CoTeS2 (R-3m, No. 166), Co_S^0 defect, supercell of 28 atoms
functional: MS-PBEl
density of states within about 0.4 eV of the Fermi level: 0.348 states/eV per atom

NiAu4Cu2 (I4/mmm, No. 139), Cd_Au defect, 6.25% Cd-doped
functional: SCAN+rVV10
density of states within about 0.4 eV of the Fermi level: 0.449 states/eV per atom